| Formula | System | Method | Remark | Result |
|---|---|---|---|---|
| Si dangling bond (backed by three Si) with added OH near the interface of SiO2 on Si0.75Ge0.25(001) strained to Si | depth in Si₀.₇₅Ge₀.₂₅ = 0.8 Å, relative to interface 2 | HISS | one site in one model; the site was built around H, so may be tight; a lower structure may be missing; its depth differs with its charge; not checked against measurements | OH binding energy (positive = bound) vs. the free radical, charge state 0 before and after 4.51 eV; E_b (positive = bound) vs. free OH radical, E_F = E_VBM of Si₀.₇₅Ge₀.₂₅ 4.51 eV; binding energy relative to an isolated OH radical (positive if bound), E_F at the middle of the Si₀.₇₅Ge₀.₂₅ gap 4.51 eV; binding energy (positive if bound) relative to a free OH radical, Fermi level at the CBM of Si₀.₇₅Ge₀.₂₅ 4.34 eV |
| SiO2 on Si(110) | Si dangling bond (backed by three Si, a centre of the Pb family) with added OH near the interface, 0.8 Å into the Si from interface 2 | HISS | one site in one model; the site was built around H, so may be tight; a lower structure may be missing; not checked against measurements | OH binding energy (positive = bound) vs. the free radical, charge state 0 before and after 4.39 eV; binding energy relative to the gas-phase OH radical (positive when bound), Fermi energy at the VBM of Si 4.15 eV; binding energy (positive if bound) relative to a free OH radical, Fermi level at mid-gap of Si 4.39 eV; energy released on binding a free OH radical, Fermi level at the conduction band minimum of Si 4.39 eV |